DFT results

At the HSE06 level, Pb2Rb2O3 in #199 shows a calculated band gap E_g of 2.57 eV.

According to QSGW with the vertex, CdZnP4 in Pc has a vertex-corrected QSGW band gap of 2.31 eV and a lowest direct QP bandgap (QSGW incl. vertex correction) of 2.65 eV.

At the r2SCAN level, MoSc2N4 in #227 shows a net magnetic moment μ of 0.00 Bohr magnetons per atom.

According to r²SCAN+rVV10, Cs3RbPb2Ge2 in I-42d has a ρ of 5.27 g/cm3, a formation energy with respect to competing phases of 17 meV per atom and an E_coh per atom of 2.53 eV atom⁻¹.